CdLi$_6$Ge$_3$Te$_2$S$_8$ [C2, monoclinic] | HSE06 hybrid DFT | computed least direct gap: 3.10 eV | computed band gap with spin-orbit coupling: 3.02 eV
MoTeO$_6$ [R-3, rhombohedral] | r2SCANh | computed least direct gap: 3.29 eV | density: 5.53 g/cm³ | energy above competing phases: 63 meV/atom
ZnSn5(PO4)6 [R3] | HSE06 hybrid DFT | computed least direct gap: 5.20 eV | computed band gap with spin-orbit coupling: 5.11 eV
SnCdK$_2$O$_4$ [I-4, tetragonal] | HSE06 hybrid DFT | computed least direct gap: 3.15 eV | computed band gap with spin-orbit coupling: 3.15 eV